Calculated properties

Co (P63/mmc), S migration by the interstitial mechanism, ferromagnetic, in the fastest direction, within the (001) plane, under 1 bar of S2, as if the solution stayed dilute and no compound formed by RPBE + harmonic transition-state theory (remark: not checked against measurements) -> log10 of the permeability in atoms/(m s) (100 °C) -16.2, log10 of the permeability in atoms/(m s) (400 °C) -0.9, log10 of the permeability in atoms/(m s) (800 °C) 6.3